Computed values

According to r2SCAN+rVV10, VH₂(111) [Fm3̄m] deposited on 6H SiC(101̄0) (remark: this method failed a lab check: work of separation) has a work of separation of 2.66 J/m².
According to r2SCAN+rVV10, La₂Hf₂O₇(110) [Fd3̄m] deposited on Si(110) [Fd3̄m] has a work of separation of 1.24 J/m², a shortest distance across of 1.70 Å and an interface dipole of -1.95 eV.